{"compound": "CNbTi", "space_group": "R-3m", "method": "GGA-PBEsol", "theoretical E_gap [eV]": 0.00}
{"compound": "AgF₂Rb", "space_group": "R-3m", "method": "DD-r2SCANH+SOC", "theoretical E_gap [eV]": 6.78}
{"compound": "Al₂As₅Ga₂In", "space_group": "I-4m2", "method": "HSE", "theoretical E_gap [eV]": 1.44}
{"compound": "CdI₆Sr₂", "space_group": "P-31m", "method": "r2SCAN+D3(BJ)", "theoretical E_gap [eV]": 2.91}
{"compound": "β-NOTa", "system": "+2% biaxial strain in the (001) plane", "experimental value": "unstrained NOTa (P21/c): band gap = 2.5 eV (approximate value)", "method": "DD-r2SCANH", "theoretical E_gap [eV]": 3.15}
{"compound": "V4GaSnC2", "space_group": "P-6m2", "method": "HSE", "theoretical E_gap [eV]": 0.00}
{"compound": "As₅Ga₄In₂P", "space_group": "Pmm2", "system": "-3.6% uniaxial strain along [001], other dimensions held", "method": "GW (G0W0 from r2SCAN)", "theoretical E_gap [eV]": 1.33}
{"compound": "Mg4CdS5", "space_group": "R3m", "system": "on the lattice of Mg4CdSe5", "method": "HSE", "theoretical E_gap [eV]": 2.90}
{"compound": "Li2PbGeS4", "space_group": "I-42m", "system": "-2.4% uniaxial strain along [001]", "experimental value": "unstrained Li2PbGeS4 (tetragonal, I-42m): band gap = 2.41 eV", "method": "r²SCAN", "theoretical E_gap [eV]": 2.67}
{"compound": "CaO₈P₂Sn", "space_group": "C2/m", "method": "TPSSh", "theoretical E_gap [eV]": 4.94}
{"compound": "Bi₂Sc₃", "space_group": "R-3m", "method": "OFR2", "theoretical E_gap [eV]": 0.00}
{"compound": "NbTiVW", "space_group": "F-43m", "system": "at 4.5 GPa", "method": "r2SCAN+D3(BJ)", "theoretical E_gap [eV]": 0.00}
{"compound": "F₆FeMg", "space_group": "R-3", "system": "+2.4% biaxial strain in the (0001) plane", "method": "r²SCAN", "theoretical E_gap [eV]": 0.00}
{"compound": "La₄O₁₂Si₂Y", "space_group": "Cm", "method": "HSE", "theoretical E_gap [eV]": 0.00}
{"compound": "Ag₂GeO₆Te", "space_group": "R3", "method": "RS-DDH+SOC", "theoretical E_gap [eV]": 2.65}
{"compound": "CaNiRhSi₂", "space_group": "I-4m2", "method": "HSE", "theoretical E_gap [eV]": 0.00}